Task: estimate the Stillinger-Weber (force field) result for Zn4S2SeTe [P1] (ordered P1 structure with 58% unlike-atom pairs).
Answer: incompressibility 85 GPa

Q: What does SevenNet-l3i5 (machine-learned potential) give for VCo3N [Pm-3m]?
A: The incompressibility is 219 GPa.

Task: estimate the PET-OMat-S+D3(BJ) (machine-learned potential) result for MoW3Se6Te2 [Pmm2].
Answer: incompressibility 53 GPa

Q: What does PET-OMat-S (machine-learned potential) give for EuGeN2 [P3m1]?
A: The incompressibility is 83 GPa.

Q: What does SevenNet-l3i5 (machine-learned potential) give for Cu3Pd3Si2 [Pmmm]?
A: The incompressibility is 156 GPa.

Task: estimate the MACE-MPA-0 (machine-learned potential) result for strontium boride (SrB6) [Pm-3m] (fixed LaB6 cell).
Answer: incompressibility 162 GPa

Task: estimate the GFN1-xTB (tight binding) result for beta-trisilicon tetranitride [P63/m] (initial structure: P63/m).
Answer: incompressibility 199 GPa
In experiments on Si3N4 (P63/m), the bulk modulus is 234 GPa (β, ceramic, hot-pressed, textured).

Q: What does PET-OMAD-S (machine-learned potential) give for HgAl2Se4 [Fd-3m]?
A: The incompressibility is 69 GPa.
Experiment gives HgAl2Se4 (defect chalcopyrite, I-4) a bulk modulus of 66 GPa (second-order Birch-Murnaghan fit, high-pressure X-ray diffraction).

Q: What does DFT-r2SCAN give for Cd2Zn2S3Se [P3m1]?
A: The incompressibility is 63 GPa.

Task: estimate the PBE+D3(BJ) result for ordered AlP0.4As0.6 [R3m].
Answer: incompressibility 78 GPa

Task: estimate the MACE-MPA-0+D3(BJ) (machine-learned potential) result for InGaS2 [R3m] (on the lattice of InGaSe2).
Answer: incompressibility 17 GPa

Q: What does PET-OMat-S (machine-learned potential) give for Ge4S5TeSe2 [Cm]?
A: The incompressibility is 44 GPa.